With rev-vdW-DF2, we obtain for SiO_ads → O_ads + Si_ads on the (0001) surface of ruthenium (remark: not checked against measurements) a reaction energy (each species adsorbed separately) of -0.41 eV. With RPBE//rev-vdW-DF2, we obtain for the surface step (CH3)2NNH2* + O* → CH3N(CH2)NH2* + OH* on the (110) face of molybdenum (remark: not checked against measurements) a reaction energy (each species adsorbed separately) of 0.54 eV.